compound  space group  system  functional  ionization potential (IP) [eV]
monoclinic ordered Mg₀.₈Zn₀.₂O  C2/c  (100) slab  r2SCAN+rVV10  4.77